According to PBE, MgMnF<sub>4</sub> (Cmmm) has an E<sub>form</sub> of -2.9 eV atom⁻¹.

According to PBEsol, Ni<sub>3</sub>Ag<sub>3</sub>Al<sub>2</sub> (R3m) (20 GPa) has an atomic volume of 12 Å3/atom.